DFT results

When a neutral arsenic self-interstitial in wurtzite AlAs in P6$_3$mc, #186 (48-atom supercell) is calculated with DFT (PBE), the largest host-atom relaxation distance is 1.357 Å.

We ran DFT (PBEsol) on neutral lithium in an interstitial position in Al$_3$As$_2$P in P3m1, #156 (24-atom supercell) and found that its largest host-atom relaxation distance is 0.069 Å.

When a neutral germanium self-interstitial in GeSn in P$\bar{3}$m1, #164 (36-atom supercell) is calculated with DFT-LDA, the largest host-atom relaxation distance is 2.180 Å.

When a neutral Al interstitial in InAl4P3As2 in Cm (30-atom cell) is calculated with r2SCAN meta-GGA, the largest host-atom relaxation distance is 0.580 Å.

We ran DFT (PBEsol) on a neutral H interstitial in diamond cubic Si in Fd-3m (32-atom cell) and found that its largest host-atom relaxation distance is 0.435 Å.

We ran DFT (PBE) on a neutral Si interstitial in GeCSi10 in P1 (48-atom cell) and found that its largest host-atom relaxation distance is 1.081 Å.

We ran DFT (PBE) on a neutral nitrogen self-interstitial in CHfN$_2$Ti$_2$ in I4/mmm, #139 (30-atom supercell) and found that its largest host-atom relaxation distance is 0.664 Å.

We ran r2SCAN meta-GGA on a neutral silicon vacancy (site 3 of 3) in C$_3$Ge$_2$Si$_3$Sn$_2$ in P3m1, #156 (30-atom supercell) and found that its largest host-atom relaxation distance is 0.997 Å.

When a neutral rubidium self-interstitial in AuRb in Pm$\bar{3}$m, #221 (32-atom supercell) is calculated with DFT (PBEsol), the largest host-atom relaxation distance is 2.735 Å.

We ran PBE+D3(BJ) on a neutral bromine self-interstitial in BrGaS in Pmmn, #59 (24-atom supercell) and found that its largest host-atom relaxation distance is 1.773 Å.

We ran DFT (PBEsol) on a neutral C interstitial in Al4HfZrC5 in R3m (33-atom cell) and found that its largest host-atom relaxation distance is 0.577 Å.

We ran DFT (PBE) on a neutral germanium self-interstitial in Ge$_5$Si$_6$Sn in P3m1, #156 (36-atom supercell) and found that its largest host-atom relaxation distance is 2.247 Å.